Within optB86b-vdW on r2SCAN geometries, tin at the nitrogen position in Ti2AlN (P63/mmc) (remark: not checked against measurements) is found to have a Sn impurity formation energy, referenced to bulk Sn and N2 of 10.06 eV.
Substitutional yttrium in rhenium (Re) (P63/mmc) was studied in RPBE on r2SCAN geometries (remark: not checked against measurements; may not be converged with the cell's size), where its dissolution energy of Y, referenced to bulk Y equals 2.83 eV.
Within r2SCAN, substitutional molybdenum in hafnium metal (Hf) (P63/mmc) (remark: not checked against measurements) is found to have a dissolution energy of Mo, referenced to bulk Mo of 1.11 eV.
Within PBEsol on rescaled r2SCAN geometries, I bound to the Al vacancy in rhodium aluminide (RhAl) (Pm-3m) (I with 8 Rh and 6 Al neighbors, including Al vacancy formation, chemical potentials from gaseous I2 for I and the pure element for Al) (remark: not checked against measurements) is found to have a solution energy without ZPE correction of 6.01 eV and a ZPE-corrected solution energy (ZPE from r2SCAN) of 6.03 eV.
Within PBEsol on r2SCAN geometries, potassium at the titanium position in titanium diboride (TiB2) (P6/mmm) (remark: not checked against measurements; may not be converged with the cell's size) is found to have a defect formation energy of dissolved K, chemical potentials fixed by bulk K and bulk Ti of 9.53 eV.
an extra Co atom in amorphous LaAlO3 (charge -1, Fermi level at mid-gap, mean over cells' lowest sites) was studied in r2SCAN (remark: not checked against measurements; a learned potential made the glass), where its dissolution energy relative to bulk Co equals 4.05 eV and its dissolution energy with respect to a free Co atom equals -0.58 eV.
Ga on Pt's site in PtAl2 (Fm-3m) was studied in RPBE on r2SCAN geometries (remark: not checked against measurements), where its defect formation energy of dissolved Ga, chemical potentials fixed by bulk Ga and bulk Pt equals 2.23 eV.
Within RPBE on r2SCAN geometries, Be on Si's site in Ni2Si (Pnma) (rich limits set by the pure elements or spontaneous vacancies, ignoring other compounds) (remark: not checked against measurements) is found to have a solution energy of Be under Ni-rich conditions, relative to bulk Be of -1.22 eV and a solution energy of Be under Si-rich conditions, relative to bulk Be of 0.32 eV.